DFT results

- Ta₂Nb₂Pt (space group Cm): r²SCAN shortest Pt–neighbor distance in the first coordination shell 2.831 Å, d_max from Pt to its first coordination shell 3.400 Å
- HfTa₂Pt₂S₁₀ (space group C2/m): r²SCAN+D3(BJ) shortest Pt–neighbor distance in the first coordination shell 2.372 Å, d_max from Pt to its first coordination shell 2.413 Å
- TaNbPt₂Pd₈ (space group C2/m): r²SCAN shortest Pt–neighbor distance in the first coordination shell 2.734 Å, d_max from Pt to its first coordination shell 2.797 Å